Calculated properties

formula  space group  theory  remark  result  observed
L12 Al$_3$Ti  Pm$\bar{3}$m, No. 221  DFT (r2SCAN)  -  E$_{form}$ -0.4 eV per atom  Al3Ti (γ, I4/mmm): formation enthalpy -142.3 kJ/mol, or -0.3687 eV/atom
P-3m1 Zr5Te6(10-11) on F-43m ZnTe(110)  -  r2SCAN+rVV10  -  minimum interfacial distance 2.60 Å; interface dipole 0.0368 eV  -
InCu$_6$Ge  Pmm2, No. 25  r2SCAN+rVV10  -  net magnetization 0.0 Bohr magnetons per atom  -
Fdd2 Sr3P4(010) on F-43m AlP(110)  -  r2SCAN+rVV10  -  work of separation 1.09 J/m2; minimum interfacial distance 2.41 Å; interface dipole -1.37 eV  -
cubic MgO(100)/cubic PbS(100) junction  -  r2SCAN+rVV10  -  work of separation 0.512 J/m2; minimum interfacial distance 2.98 Å; interface dipole 0.104 eV  -
hexagonal TaB$_2$(0001)/InSe(0001) (P$\bar{6}$m2) junction  -  r2SCAN+rVV10  -  minimum interfacial distance 2.51 Å; interface dipole -0.139 eV  -
AlNb$_3$C$_2$  P6$_3$/mmc, No. 194  DFT (r2SCAN)  -  ρ 6.79 g cm⁻³; formation energy ΔE$_{cp}$ relative to the most competing phases -1 meV per atom; cohesive energy E$_c$ 6.99 eV per atom; D(E$_F$) 0.24 per eV per atom  -
P63mc GaN(10-10) on Pnma YScO3(110)  -  r2SCAN+rVV10  -  work of separation 1.60 J/m2; minimum interfacial distance 1.90 Å; interface dipole 0.599 eV  -
cubic Pt(100)/tetragonal Cr$_5$B$_3$(101) junction  -  r2SCAN+rVV10  -  work of separation 5.72 J/m2; minimum interfacial distance 2.03 Å; contact potential difference Φ(film) − Φ(substrate) 1.30 eV  -
cubic CoSi$_2$(111) on top of hexagonal CdS(11$\bar{2}$0)  -  r2SCAN+rVV10 with HSE06 band edges  this method failed a lab check: a barrier's change between two metals on one substrate  E$_c$ − E$_F$ at the interface 0.242 eV; E$_F$ − E$_v$ at the interface 1.95 eV  -
Fd-3m Fe3O4(100) on Amm2 BaTiO3(100)  -  r2SCAN+rVV10 with HSE06 band edges  this method failed a lab check: a barrier's change between two metals on one substrate  E$_c$ − E$_F$ at the interface 0.258 eV; E$_F$ − E$_v$ at the interface 3.26 eV  -
AgMg(110) deposited on LaScO$_3$(100)  -  r2SCAN+rVV10 with HSE06 band edges  -  E$_c$ − E$_F$ at the interface 1.49 eV  -
cubic Cs$_2$PbCl$_6$(100)/tetragonal WO$_3$(001)  -  r2SCAN+rVV10 with HSE06 band edges  -  valence band offset ΔE$_v$ (positive if lower in the substrate) 1.14 eV; conduction band offset ΔE$_c$ (positive if lower in the substrate) 1.90 eV  -
cubic VRh$_3$(110)/monoclinic TaAs$_2$(100) junction  -  r2SCAN+rVV10  -  work of separation 4.01 J/m2; minimum interfacial distance 2.34 Å; contact potential difference Φ(film) − Φ(substrate) -0.567 eV  -
hexagonal TaGe$_2$(10$\bar{1}$0)/tetragonal NbP(103) junction, coincidence cell 2  -  r2SCAN+rVV10  -  work of separation 2.45 J/m2; minimum interfacial distance 2.42 Å; contact potential difference Φ(film) − Φ(substrate) -0.997 eV  -
cubic YB$_{12}$(100)/hexagonal HfB$_2$(11$\bar{2}$0) junction  -  r2SCAN+rVV10  -  work of separation 4.42 J/m2; minimum interfacial distance 1.72 Å; contact potential difference Φ(film) − Φ(substrate) 0.680 eV  -
I4/mmm Ca4Sb2O(001) on P42/mnm SnO2(100), fit 3  -  r2SCAN+rVV10 with HSE06 band edges  -  valence band offset ΔE$_v$ (positive if lower in the substrate) 4.07 eV; conduction band offset ΔE$_c$ (positive if lower in the substrate) 2.58 eV  -
P-4m2 InGaAs2(100) [zincblende (110)] on Imma MgB7(010)  -  r2SCAN+rVV10  -  work of separation 2.50 J/m2; minimum interfacial distance 2.13 Å; interface dipole 0.687 eV  -
hexagonal Ti$_3$SiC$_2$(0001)/orthorhombic BaPdS$_2$(110) junction  -  r2SCAN+rVV10  -  minimum interfacial distance 2.35 Å; interface dipole 1.81 eV  -
HfNI/PbBi$_2$Te$_4$ bilayer  -  r2SCAN+rVV10 with HSE06 band edges  -  conduction band offset ΔE$_c$ (positive if lower in the bottom layer) 1.08 eV  -
monolayer ZrSe2 on W(110)  -  r2SCAN+rVV10 with HSE06 band edges  the sheet didn't stay whole; this method failed a lab check: a barrier's change between two contacts, against spectra  E$_c$ − E$_F$ at the interface 0.469 eV; E$_F$ − E$_v$ at the interface 0.573 eV  -
ScV2Ga4  I4/mmm  r2SCAN+rVV10  -  interfacial adhesion work with MgO(001) computed using r2SCAN+rVV10 0.94 J/m2  -
hexagonal Ti$_2$AlN(0001) on top of orthorhombic KO(111)  -  r2SCAN+rVV10 with HSE06 band edges  this method failed a lab check: a barrier's change between two metals on one substrate  E$_c$ − E$_F$ at the interface 3.29 eV; E$_F$ − E$_v$ at the interface 0.950 eV  -
GaAs/Ga0.8125In0.1875As interface on a (001) Ga0.8125In0.1875As substrate  -  HSE06+SOC  -  conduction band offset ΔE$_c$ (positive if lower in the first layer) -0.167 eV; valence band offset ΔE$_v$ (positive if lower in the second layer) 0.0487 eV; theoretical band gap E$_g$ of the first layer 1.10 eV; theoretical band gap E$_g$ of the second layer 0.981 eV  -